First-principles data

Compound  Symmetry  System  Functional  Result
tetragonal Mg$_{3}$Y$_{4}$Ir  P4/mmm, No. 123  neutral Ir vacancy, 32-atom host supercell  EV93  density of states within about 0.4 eV of the Fermi energy 0.896 states/eV per atom
monoclinic SnGe$_{5}$Si$_{5}$C  Cm, No. 8  -  PET-OMat-S (machine-learned potential)  atomic volume 21.1 Å³/atom
monoclinic CrAlSe$_{3}$  P2$_{1}$/m, No. 11  ultrathin sheet, 1L  r²SCAN+rVV10  E$_{f}$ -0.84 eV atom⁻¹
rhombohedral Rb$_{2}$FeSe$_{2}$O$_{6}$  R$\bar{3}$m, No. 166  Cu at the Fe position, on 1 of 4 sublattice sites  GGA-PBEsol  substitution energy E$_{sub}$ 0.24 eV